| Compound | Symmetry | Functional | Formation enthalpy [eV/atom] |
|---|---|---|---|
| Hg4BrCl | R3m | r²SCAN+D3 | -0.40 |